Simulation summary

When Sc2Re in Pm is calculated with r2SCAN meta-GGA (remark: the magnetic order is undecided), the maximum on-site magnetic moment is 0.47 μ_B, the volume magnetization μ0M is 0.16 T, the modulus of the electron spin polarization P(EF) is 3 % and the E(lowest non-FM order) − E(FM) is 0.0 meV per magnetic atom. We ran r²SCAN+rVV10 on Sc2SbS5 in Imm2 and found that its magnetic moment is 0.00 μB/atom. We ran r2SCAN meta-GGA on TaIr in Cmcm and found that its magnetic moment is 0.00 μB/atom. We ran r2SCAN meta-GGA on the (100) face of lithium tetrahydroborate (LiBH4) in P42/m and found that its surface energy per unit area is 0.06 J/m^2. When Nb5MoBiSb(111) surface in Pmm2 is calculated with r2SCAN meta-GGA, the surface energy per unit area is 2.06 J/m^2. When Bi2NiS4 in R-3m is calculated with r²SCAN+rVV10, the calculated minimum direct band gap is 1.08 eV. We ran DFT (PBEsol) on Co4AgZn5 in C2221 and found that its density ρ is 8.94 g/cm³, its ΔE vs. competing phases is 41 meV per atom and its N(EF) is 0.46 per eV per atom. We ran r2SCAN meta-GGA on Mn2Ga6P in P21212 and found that its average volume per atom is 16.6 Å³ per atom. We ran r²SCAN+rVV10 on NbS4 in P-1 and found that its density ρ is 3.10 g/cm³ and its atomisation energy per atom is 4.54 eV per atom. Experimentally, NbS4 (amorphous) has a density of 3.38 g/cm³ (mechanochemically prepared powder, gas pycnometry). We ran PBEsol+DMFT at 600 K, paramagnetic on V2SiO4 in Imma and found that its maximum DMFT instantaneous local moment √⟨m_z²⟩ is 3.00 μ_B, its maximum single-axis long-lived local moment of the paramagnetic phase from DMFT is 2.92 μ_B and its Eg (DMFT, paramagnetic) is 2.6 eV. We ran r²SCAN+rVV10 on AlNbMoO7 in P41 and found that its formation energy is -2.68 eV per atom. When VNi3P3 in Pbca is calculated with r²SCAN+rVV10, the formation energy is -0.59 eV per atom. We ran r2SCAN meta-GGA on Ca2Gd2O5 in Cmcm and found that its calculated minimum direct band gap is 3.82 eV. When YCuTeS in P3m1 is calculated with the RPA on formation and cohesion (on r²SCAN's orbitals), the formation energy E_f at the RPA level is -1.36 eV per atom and the atomisation energy per atom within the random phase approximation (RPA) is 4.48 eV per atom. When Zn11Sn3Ge4Sb2Te10 in I-4m2 is calculated with r²SCAN+rVV10, the density ρ is 5.66 g/cm³, the ΔE vs. competing phases is 18 meV per atom and the atomisation energy per atom is 2.86 eV per atom. When FeNiSbAs(10-2) surface in P21/m is calculated with r2SCAN meta-GGA, the work function φ is 4.88 eV.